| compound | theory | shortest adsorbate-to-substrate Ta–N bond distance [Å] | shortest bond from adsorbate Ta to surface Ta [Å] | shortest adsorbate-to-substrate N–Ta bond distance [Å] | adsorbate Ta–F bond length [Å] | adsorbate Ta–N bond length [Å] | maximum N–H bond distance in the adsorbate [Å] |
|---|---|---|---|---|---|---|---|
| Ta(NH2)F adsorbed on N-terminated ε-TaN(10-11) | rev-vdW-DF2 | 1.98 | 2.81 | 2.17 | 1.90 | 2.16 | 1.03 |